{"compound": "Nb₅Si", "space_group": "No. 65", "method": "vdW-DF3-opt1", "ΔHf [eV per atom]": -0.2}
{"compound": "Ta6IrPd", "space_group": "I4/mmm", "method": "HSE06", "ΔHf [eV per atom]": -0.3}
{"compound": "CaAgO₂", "space_group": "No. 12", "method": "MACE-MPA-0 (machine-learned potential)", "remark": "doubtful", "ΔHf [eV per atom]": -1.7}
{"compound": "Ga₂AlN₂P", "space_group": "No. 44", "method": "LDA", "remark": "doubtful: it includes the strain energy of another functional's geometry", "ΔHf [eV per atom]": -0.6}
{"compound": "CaMg₂Ag₄", "space_group": "No. 139", "method": "PET-OMAD-S (machine-learned potential)", "ΔHf [eV per atom]": -0.2}
{"compound": "NaHgI₃", "space_group": "No. 12", "method": "r²SCAN+SOC", "ΔHf [eV per atom]": -0.9}
{"compound": "BeCN2", "space_group": "I-4m2", "method": "LDA", "ΔHf [eV per atom]": -0.7}
{"compound": "Hf₂N₂Se", "space_group": "No. 164", "method": "r2SCAN", "remark": "doubtful", "ΔHf [eV per atom]": -1.9}
{"compound": "monoclinic zirconia", "experimental value": "formation enthalpy -263.04 kcal/mol (α, monoclinic, single crystal, 298.15 K)", "method": "HSE06", "remark": "doubtful: it includes the strain energy of another functional's geometry", "ΔHf [eV per atom]": -3.6}
{"compound": "Y₃Sc₂InN₆", "space_group": "No. 10", "method": "vdW-DF2", "remark": "doubtful: it includes the strain energy of another functional's geometry", "ΔHf [eV per atom]": -1.5}
{"compound": "CaY₂Al₉", "space_group": "No. 166", "method": "LDA", "ΔHf [eV per atom]": -0.4}
{"compound": "InGa₃AlN₅", "space_group": "No. 160", "method": "PET-OMAD-S (machine-learned potential)", "ΔHf [eV per atom]": -0.6}